Calculated properties

formula & symmetry & system & functional & remark & result \\
\hline
Ge(100)-(2×1) slab with one H per dimer atom, after 2.3 HF molecules per nm² are adsorbed & - & reaction HF(g) → HF(surface, split or whole), 1.28 nm² cell & r2SCAN+rVV10 & this method missed its lab check on metals; a rebuilt layer, which a real surface needn't reach & cumulative average reaction energy up to this coverage, starting from zero -0.52 eV; mean energy of reaction for raising the coverage from 1.6 per nm² to this value -0.46 eV \\
hydrogen interstitial defect in a-In-Nb-O, In/Nb = 5/1 & - & charge +1, as a hydroxyl whose O is bonded to Nb at 2.18 Å, In at 2.22 Å, In at 2.51 Å, with the next O 2.23 Å from H & r²SCAN & a learned potential made the glass; this method's wavenumbers just missed their lab check & O-H stretching mode frequency (harmonic) 3645 cm⁻¹; O–H bond length 0.972 angstrom; H Bader charge 0.60 e \\
4H-SiC & #186 & point defect Os$_\text{Si}$, 4H polytype, charge -1, spin 1/2, on the hexagonal site of Si, about Cs symmetry, nucleus: C with 4 Si at 1.88 to 1.90 Å, 4.77 Å from the atom with the most spin, mean of 2 alike & HSE & - & smallest-magnitude principal value of the ¹³C hyperfine tensor 24.7 MHz; principal ¹³C hyperfine coupling constant of intermediate magnitude 24.7 MHz; ¹³C hyperfine principal value A$_{zz}$ (largest in magnitude) 28.6 MHz; core contribution to A$_{iso}$(¹³C) -0.80 MHz \\
TiAlN$_2$ & #141 & V_Al–P complex, P next to 3 N, one Ti atom moved from its own site to a site of Al & r2SCAN+rVV10 on rescaled r2SCAN geometries & not checked against measurements; the small cell strains the interstitial, raising its energy; the lone vacancy reconstructs, with one Ti atom moved from its own site to a site of Al & vacancy trapping energy of interstitial phosphorus neglecting zero-point energy (positive when trapping is favorable) 3.82 eV; P–vacancy binding energy (relative to interstitial P, positive for attraction, with r2SCAN ZPE correction) 3.83 eV \\
TiSi$_2$O$_6$ (amorphous) & - & one Kr atom, at one cell's bottleneck, in a ring of 1 Ti, 7 Si and 8 O atoms, centred 1.77 Å from the nearest atom of the undisturbed glass, closest contact Kr to O 2.76 Å & r2SCAN+rVV10 & not checked against measurements; a learned potential made the glass & overall permeation barrier along the optimal minimum-energy path (MEP) through the glass, referenced to the isolated gas species 1.76 eV; activation energy for diffusion, from the most stable site to the top of the easiest path through the glass 2.09 eV; ZPE correction to the permeation barrier 0.02 eV \\
reaction Zn(C2H5)2* → Zn(C2H5)* + C2H5* on Ir(111) precovered with 1.9 hfac per nm² & - & 1.61 nm² cell, hfac: hexafluoroacetylacetonate & rev-vdW-DF2 & further bonds break past the saddle & breaking Zn-C bond distance at the TS 2.48 angstrom; magnitude of the TS imaginary frequency with the slab atoms held fixed 36 cm⁻¹; Q$_{ads}$^TS (Bader, net) 0.47 e; ZPE correction to E$_a$,fwd -0.01 eV \\
formation of RuO(CO)$_3$ and N$_2$ from Ru(CO)$_3$ and N$_2$O by gas-phase O-atom transfer & - & - & transition-state theory with Eckart tunneling on r2SCAN-D4//ωB97X-D3(BJ) & the same calculation in ωB97M-V missed its lab check on rates; spin-contaminated; overstated, as the saddle lies below the reactants; a far lower saddle may exist & log10(k$_∞$/cm³ molecule⁻¹ s⁻¹) at 100 °C -13.2; log10(k$_∞$/cm³ molecule⁻¹ s⁻¹) at 200 °C -13.3; log10(k$_∞$/cm³ molecule⁻¹ s⁻¹) at 300 °C -13.3; log10(k$_∞$/cm³ molecule⁻¹ s⁻¹) at 400 °C -13.3 \\
gaseous MoH2F3 & - & name: trifluorodihydridomolybdenum & G0W0@ωB97X-D3(BJ)//ωB97X-D3(BJ) & not checked against measurements & binding energy of the occupied level numbered 13 from the HOMO, degenerate sets counted once 36.9 eV \\
Si vacancy plus 3 H atoms near the interface of Si$_3$N$_4$ on an Si(001) substrate & - & 1.2 Å into the Si from interface 1 & TASK & one site in one model; one charge is only metastable; a nearby site is lower; a lower state of another sort isn't counted; includes a wider rearrangement of the stack; its depth differs with its charge; the same calculation in HSE06 missed its lab check & energy of the +1/0 charge transition level above the valence-band maximum of silicon -0.36 eV \\
amorphous Ga-Zn oxide (Ga:Zn = 1:2) & - & Zn atom (bonded to 5 O; 3.98 Å from the defect) at an O vacancy holding one H (charge -1; as H on metal; the missing O was bonded to 1 Ga and 3 Zn; nearest metals Zn at 1.8 Å, Zn at 1.9 Å, Zn at 1.9 Å, Ga at 2.3 Å and Zn at 3.2 Å) & r²SCAN & such values missed their lab check; a learned potential made the glass; metals trap two of the electrons, and in HSE06 such forms are almost never as stable as charge +1 & ⁶⁷Zn quadrupolar coupling constant C_Q 18.9 MHz; η (EFG) 0.31 \\
the reaction Al(CH3CH(CH2)CH3)2(iPr-amd)* → Al(CH3CH(CH2)CH3)2* + iPr-amd* on Al-terminated Ni2Al3(10-11) & - & iPr-amd: N,N'-diisopropylacetamidinate & RPBE//rev-vdW-DF2 & this method puts whole depositions too far uphill & Δ$_r$E for separately adsorbed species -1.38 eV \\
ZrO$_2$:Sc,W (12.5 and 6.25 cat%, respectively) in the monoclinic P21/c phase & - & stress-free, one quasi-random Zr26Sc4W2O64 cell & r2SCAN+rVV10 & not checked against measurements & K$_{VRH}$ 161 GPa; shear modulus G (VRH) 91 GPa \\
α-Al$_2$O$_3$ & - & C$_\text{Al}$-Ca$_\text{Al}$, charge -1, spin 1/2, about C1 symmetry, nucleus: Ca with 6 O at 2.06 to 2.37 Å, part of the defect, 3.18 Å from the atom with the most spin & DD-PBE0 on HSE06 geometries & the isotropic part lacks core polarization & ⁴³Ca Fermi-contact hyperfine constant -1.57 MHz; anisotropic ⁴³Ca hyperfine constant b (A∥ = a + 2b) -0.36 MHz \\
Al(CH$_3$)$_3$ on Al-terminated ZrAl$_3$(110) with the ZrAl₃-type (D0₂₃) structure & - & - & rev-vdW-DF2 & some starts fell apart, so it may be short-lived & shortest adsorbate-surface Al-Al bond length 2.61 angstrom; minimum adsorbate–surface Al–Zr distance 2.99 angstrom; minimum adsorbate–surface C–Al distance 2.18 angstrom; maximum Al–C bond distance in the adsorbate 2.25 angstrom \\
gas-phase dissociation SnEt2Cl2 → SnEt2Cl + Cl & - & - & CCSD(T)//ωB97X-D3(BJ) & not checked against measurements & BDE at 0 K 4.08 eV \\
hydroxylated monoclinic ZrO2(-111), with 4.5 bridging OH per nm² & - & reaction O-Zr(C5H5)(NMe2)2* → O-ZrH(C5H5)(NMe2)* + MeN=CH2 (β-hydride elimination; following O-H* + ZrCp(NMe2)3 → O-Zr(C5H5)(NMe2)2* + HNMe2; the grafted Zr is bonded to two O of the surface), 1.33 nm² cell & RPBE//r2SCAN+rVV10 & not checked against measurements; a lower path may exist; the saddle may be that of another motion & E$_a$ 1.89 eV; reverse barrier from the adsorbed products 1.15 eV \\